formula  space group  method  result  experiment
two-layer pseudowollastonite (calcium metasilicate)  -  r2SCAN0  calculated least direct gap 7.74 eV; density 2.96 g/cm³; energy above competing phases 17 meV/atom  density 2.905 g/cm³ (α, pseudowollastonite)
Zn3Cu2Sb4O16  P1, triclinic  r2SCAN+U  calculated band gap 0.87 eV  -
Bi2SrTe4  R-3m, rhombohedral  r2SCAN+rVV10  density 6.74 g/cm³; energy above competing phases 39 meV/atom; cohesive energy 3.17 eV/atom  -
Nb2NiMg2O8  C2/c, monoclinic  Boltzmann equation in r2SCAN+U  share of the lattice thermal conductivity that is tunnelling between modes at 300 K by the Boltzmann equation in r2SCAN+U 10.00 %; mean width of the phonons, as a share of their frequency, at 300 K by the Boltzmann equation in r2SCAN+U 1.70 %  -